Simulation summary

compound	case	theory	remark	uncorrected formation energy of the extra H referenced to H2 at 0 K [eV]
Mo/o-Hf0.5Zr0.5O2/Mo stack in short circuit ((001)-oriented Pca2_1 film, (110)-oriented metal)	8 cation planes thick, ordered alloy, bcc Mo strained to fit the film, abrupt single-domain model, polarization counted from cubic fluorite, polarized from bottom to top, with one added H atom between cation planes 4 and 5 from the bottom, one per 79 Å², neutral cell	RPBE on r²SCAN+rVV10 geometries	not checked against measurements; includes a change in the film far from the defect	1.46